According to r²SCAN+rVV10, La₈GeP₃Te₄ (space group R3̄m, No. 166) has a plasma frequency of 3.31 eV, a rms Fermi velocity of 5.68 ×10⁵ m/s, a resistivity times mean free path of 26.4 ×10⁻¹⁶ Ω m², a lowest plasma frequency of 2.76 eV, a highest plasma frequency of 3.55 eV and a resistivity times mean free path along best axis of 23.3 ×10⁻¹⁶ Ω m². At the r²SCAN level, Ti₈NiPd₃ (space group P4/mmm, No. 123) shows a resistivity times mean free path along worst axis of 19.9 ×10⁻¹⁶ Ω m². At the r²SCAN+rVV10 level, Pb3O2(OH)Cl (space group Pmc21) shows a mean Bader basin volume (Pb) of 24.6 Å³, a mean Bader basin volume (O) of 14.3 Å³, a mean Bader basin volume (H) of 2.4 Å³ and a mean Bader basin volume (Cl) of 30.8 Å³. According to r²SCAN+rVV10 shifted to the HSE06 gap, Ra₂BiI (space group R3̄m, No. 166) has a calculated onset above band gap of 0.02 eV, an onset of direct absorption at 10 per μm of 1.87 eV, a direct absorption at 589 nm of 14 per μm and an efficiency of an ideal solar cell 0.5 μm thick by direct absorption of 32.0 %. At the HSE06 level, RbHTe (space group Amm2) shows a calculated band gap of 1.1 eV. According to r²SCAN+rVV10, Rb₃Sc₂TiSe₆ (space group C2/m, No. 12) has an effective density of valence states at 300 K of 1.3e+20 per cm³, a distance to the next valence band of its spin of 1.01 eV and a distance to the valence top of the other spin of 0.93 eV. At the r²SCAN+rVV10 level, Cs₃Ba₂NpS₆ (space group C2/m, No. 12) shows an electrons per atom (filled shells, Cs 5p) of 6.0, a band centre from the valence band top (filled shells, Cs 5p) of -8.26 eV, an electrons per atom (filled shells, Ba 5p) of 6.0, a band centre from the valence band top (filled shells, Ba 5p) of -12.09 eV, an electrons per atom (filled shells, Np 6d) of 2.6 and an electrons per atom (filled shells, Np 5f) of 3.9. According to r²SCAN, LaCuAsP (space group Imm2, No. 44) has an electrons per atom (filled shells, La 5d) of 2.1, an electrons per atom (filled shells, La 4f) of 0.2, a band centre from the Fermi level (filled shells, La 4f) of -1.93 eV, an electrons per atom (filled shells, Cu 3d) of 9.6, a band centre from the Fermi level (filled shells, Cu 3d) of -3.80 eV and an electrons per atom (filled shells, As 4s) of 1.6. At the r²SCAN level, MgIrIn (space group P4₂/mmc, No. 131) shows a reflectance (450 nm) of 30 %, a reflectance (550 nm) of 39 %, a reflectance (633 nm) of 51 % and a reflectance (650 nm) of 52 %. At the r²SCAN level, MnAl (manganese aluminum) (space group P4/nmm, No. 129) shows a quadrupole coupling size (Al) of 4.95 MHz and a highest NQR line (Al) of 1.48 MHz. At the r²SCAN level, Fe₃RhPt₄ (space group Pmma, No. 51) shows a calculated band gap of 0.0 eV. According to r²SCAN, RhPd14Ag (space group Amm2) has a site moments (Rh) of 1.36 μB.